Within r²SCAN, the Al-terminated θ-CuAl2(110) / about 5 Å of melt-quenched TiN / Al-terminated θ-CuAl2(110) junction (the lowest in energy of 3 small samples, listed from the bottom up, close-packed rows parallel) (remark: this method missed its lab check; a learned potential made the glass; the film has reacted with the leads) is found to have a rigid work of separation (at the weakest rigid cut) of 2.52 J/m², a relaxed work of separation (at the weakest rigid cut) of 2.42 J/m², a rigid work of separation (between the lower CuAl2 and the TiN) of 2.89 J/m² and a rigid work of separation (between the TiN and the upper CuAl2) of 2.81 J/m².

the reaction Ta(N(CH3)2)2* → Ta(N(CH3)2)* + N(CH3)2* on N-terminated ε-TaN(10-11) was studied in rev-vdW-DF2 (remark: this method missed its lab check), where its activation barrier from the adsorbed reactant equals 0.82 eV.

Within r²SCAN, a Ga atom (bonded to 4 O; 3.66 Å from the defect) at an O vacancy (charge 0; the missing O was bonded to 1 In, 1 Ga and 2 Zn; nearest metals In at 1.6 Å, Zn at 1.8 Å, Ga at 2.3 Å, Zn at 2.8 Å and Ga at 3.4 Å) in a-InGaZnO<sub>4</sub> cooled at a rate of 270 × 10¹² K/s (remark: not checked against measurements; a learned potential made the glass; with the core hole its sign may differ) is found to have an initial-state Ga 1s binding-energy shift (relative to its element's mean in the defect-free film) of -0.17 eV and an initial-state Ga 1s binding-energy shift (relative to the same atom without the defect) of -0.05 eV.

Within HSE06 on r2SCAN geometries, an O atom (bonded to 3 In and 1 Ga; 3.80 Å from the defect) at interstitial H (charge +1; as a hydroxyl; nearest metals In at 2.6 Å, Zn at 2.7 Å, In at 2.7 Å, Ga at 2.7 Å and In at 2.8 Å) in a-In–Ga–Zn–O with cation ratio In:Ga:Zn = 3:1:1 (remark: such values missed their lab check; a learned potential made the glass) is found to have a quadrupole coupling C_Q of ¹⁷O of 2.88 MHz.

B on C's site in 3C-SiC (F-43m) (3C polytype, charge +1, spin 1, about C3v symmetry, nucleus: Si with 4 C at 1.88 to 1.89 Å, 3.64 Å from the atom with the most spin, mean of 3 alike) was studied in r2SCAN on HSE06 geometries (remark: the ground state is unsure), where its net spin on the atom (in its Voronoi cell) equals -0.001 electrons.

Within PBE0-D3(BJ), the gas-phase reaction Al(CH3)2Br → Al(CH3)Br + CH3 (remark: not checked against measurements) is found to have a reaction enthalpy at 298 K of 330.2 kJ/mol and a reaction entropy at 298 K and 1 bar of 149 J/(mol K).

One Ne atom in SiO<sub>2</sub> in a low-density amorphous state (at one cell's bottleneck, in a ring of 9 Si and 9 O atoms, centred 2.68 Å from the nearest atom of the undisturbed glass, closest contact Ne to O 2.74 Å) was studied in PBE0-D3(BJ) on r2SCAN+rVV10 geometries (remark: not checked against measurements; the glass is a bond-switching model), where its barrier to permeation (highest point of the easiest path through the glass, relative to the free gas) equals -0.01 eV and its barrier to diffusion (highest point of the easiest path through the glass, relative to the lowest site) equals 0.08 eV.

amorphous Ta<sub>2</sub>N with one added K atom (relaxed from the largest voids, mean over sites) was studied in PBEsol on r2SCAN geometries (remark: the same calculation in r2SCAN missed its lab check; a learned potential made the glass; single hops understate the barrier to diffusion), where its barrier of the easiest single hop equals 2.75 eV and its solution energy at the easiest hop's saddle (against bulk K) equals 6.02 eV.